monoclinic zirconium(IV) oxide, Va_O-N_O complex, charge 0, spin 1/2, on the O site with 4 Zr at a mean 2.21 Å and the O site with 3 Zr at a mean 2.09 Å, about C1 symmetry, nucleus: Zr with 6 O at 2.08 to 2.28 Å and 1 N at 2.21 Å, 6.23 Å from the atom with the most spin by DD-PBE0 on HSE06 geometries (remark: hardly checked against measurements for such a metal; much of the isotropic part may be the PAW potential's error; the isotropic part is numerically unsure by about 3 MHz; the orbital term is left out, and may be large; the isotropic part lacks core polarization) -> isotropic ⁹¹Zr hyperfine coupling a -10.4 MHz
ordered Hf0.5Zr0.5O2 [Pc, #7], H_i, polar orthorhombic phase, Hf and Zr in alternate (001) planes, charge 0, spin 1/2, about C1 symmetry, nucleus: Zr with 7 O at 2.03 to 2.29 Å, 3.55 Å from the atom with the most spin by r²SCAN on HSE06 geometries (remark: hardly checked against measurements for such a metal; this charge is never the stable one; much of the isotropic part may be the PAW potential's error; the isotropic part is numerically unsure by about 3 MHz; the orbital term is left out, and may be large; the isotropic part lacks core polarization; in a test radical the isotropic part was over 25% off the all-electron value) -> isotropic ⁹¹Zr hyperfine coupling a -9.01 MHz